{"compound": "Cr3Al", "space_group": "Pm-3n", "system": "(110) surface, ending in half a plane of Al over 2 Cr", "method": "DFT-r2SCAN", "average surface stress (fxx + fyy)/2 (positive in tension) [N/m]": 0.9}
{"compound": "MoO3", "space_group": "Cmcm", "system": "(111) surface, ending in half a plane of O over O and O, from the bulk band edges", "method": "DFT-HSE06", "conduction band minimum below the vacuum level [eV]": 6.16, "experiment": "MoO3 (Pnma): electron affinity = 6.4 eV"}
{"compound": "ZnBeSi2N4", "space_group": "I-4", "system": "(110) surface, ending in ZnSiN2 over N, from the bulk band edges", "method": "DFT-HSE06", "ionization potential (IP) [eV]": 6.72}
{"compound": "LiTlS", "space_group": "P4/nmm", "system": "Li on Tl's site, in the growth that favours it most", "method": "r²SCAN+rVV10 with HSE06 band edges", "E_f(q = +2, EF = E_VBM) [eV]": 0.73, "E_f(q = 0, EF = E_VBM) [eV]": 0.72}
{"compound": "Ca3AsN", "space_group": "Pnma", "system": "(100) surface, ending in Ca over CaAsN, from the bulk band edges", "method": "DFT-r2SCAN", "ionization potential (IP) [eV]": 1.90}
{"compound": "paracostibite CoSbS", "system": "O_S, under the most favorable growth conditions for the defect", "method": "r²SCAN with HSE06 band edges", "E_f(q = 0, EF = E_VBM) [eV]": 1.79}
{"compound": "4H-SiC", "system": "O_C-Mg_Si complex", "method": "DFT-r2SCAN", "lowest energy found relative to the nearest-neighbour configuration for defects 3.61 Å apart in charge state 0 [eV]": 1.93}
{"compound": "high-temperature BaGeO₃", "system": "K_Ba", "method": "r²SCAN with HSE06 band edges", "(0/−1) thermodynamic transition level above the valence band edge [eV]": 1.51, "(0/−1) thermodynamic transition level below the conduction band edge [eV]": 3.97}